[SevenNet-l3i5 (machine-learned potential)] Cu2CaGeS2Te2 (space group P1, #1): formation energy from the elements = -0.57 eV per atom
[GGA-PBEsol] LaIrAs (space group I41md), -4.5% uniaxial strain along [100], other dimensions held (remark: doubtful: the average over energy may be far from the value at the Fermi level itself, and can even change the other way): DOS within ~0.2 eV of EF = 0.554 states/eV per atom
[optB88-vdW] CaTiH4 (space group R-3m, #166), in the unit cell of SrTiH4: DOS within ~0.2 eV of EF = 0.386 states/eV per atom
[r²SCAN] Y3Ni3Mg2N2 (space group R-3m): ρ = 5.144 g/cm^3, ⟨dNN⟩ = 2.167 angstrom, a-axis lattice constant = 6.583 angstrom, cell length c = 26.80 angstrom, average distance from the Mg site to its first coordination shell = 2.530 angstrom